DFT results

| compound | symmetry | method | result |
|---|---|---|---|
| MnFe2SiGe | Pmm2, no. 25 | r²SCAN | mean density of states in a window of roughly ±0.4 eV centred on EF 0.601 states/eV per atom; spin polarization near the Fermi level -31.07 %; largest local spin magnetic moment μ_spin 3.374 Bohr magnetons; relative energy E_rel (reference: P2/m ordering) 2.740 meV per atom |
| LaHfNbO6 | P312, no. 149 | HSE12s | calculated direct band gap 5.655 eV |